Calculated properties

With r2SCAN+U, we obtain for Ba16LaCu7PaTe7O48 [Cmmm, No. 65] a ρ_calc of 6.79 g/cm3 and a ΔE vs. competing phases of 35 meV atom⁻¹.

With hybrid DFT (HSE06), we obtain for Sr7ZnMn16F48 [P31m, No. 157] a ρ_calc of 3.67 g/cm3 and a ΔE vs. competing phases of 46 meV atom⁻¹.

Calculations on Cu2WO4 [Cmc21, No. 36] with DFT (r2SCAN) yield a ρ_calc of 6.83 g/cm3, a ΔE vs. competing phases of 35 meV atom⁻¹ and a cohesive energy E_c of 5.38 eV per atom.

Calculations on Pt2Zn [Pnma, No. 62] with DFT (r2SCAN) yield a ρ_calc of 17.25 g/cm3, a ΔE vs. competing phases of 5 meV atom⁻¹, a cohesive energy E_c of 4.73 eV per atom and a DOS(E_F) of 0.48 per eV per atom.

Calculations on Sc15Mg6B18F2 [P31m] with DFT (r2SCAN) yield a ρ_calc of 3.09 g/cm3, a ΔE vs. competing phases of 50 meV atom⁻¹, a cohesive energy E_c of 5.32 eV per atom and a DOS(E_F) of 0.38 per eV per atom.

Calculations on GeSb2Te [R3m] with r2SCAN+rVV10 yield a ρ_calc of 6.19 g/cm3, a ΔE vs. competing phases of 39 meV atom⁻¹ and a cohesive energy E_c of 3.05 eV per atom.

With DFT (r2SCAN), we obtain for TlCu2Te2 [P-3m1] a ρ_calc of 7.54 g/cm3, a ΔE vs. competing phases of 32 meV atom⁻¹ and a DOS(E_F) of 0.46 per eV per atom.

Calculations on Ca2Pt2O7 [Fd-3m, No. 227] with DFT (r2SCAN) yield a ρ_calc of 7.25 g/cm3, a ΔE vs. competing phases of 39 meV atom⁻¹, a cohesive energy E_c of 4.81 eV per atom and a DOS(E_F) of 0.49 per eV per atom.

With DFT (r2SCAN), we obtain for Sc6Pd6CuAl16 [Immm, No. 71] a ρ_calc of 4.91 g/cm3, a ΔE vs. competing phases of 6 meV atom⁻¹, a cohesive energy E_c of 4.52 eV per atom and a DOS(E_F) of 0.41 per eV per atom.

Calculations on Pt3Bi4Te2 [P31m, No. 157] with r2SCAN+rVV10 yield a ρ_calc of 11.77 g/cm3, a ΔE vs. competing phases of 27 meV atom⁻¹, a cohesive energy E_c of 4.04 eV per atom and a DOS(E_F) of 0.38 per eV per atom.

With r2SCAN+rVV10, we obtain for NaLaCuH5 [Ama2, No. 40] a ρ_calc of 3.94 g/cm3, a ΔE vs. competing phases of 51 meV atom⁻¹ and a cohesive energy E_c of 3.03 eV per atom.

Calculations on TlGa5(OH)6F12 [P-1, No. 2] with DFT (r2SCAN) yield a ρ_calc of 5.06 g/cm3, a ΔE vs. competing phases of 16 meV atom⁻¹ and a cohesive energy E_c of 4.04 eV per atom.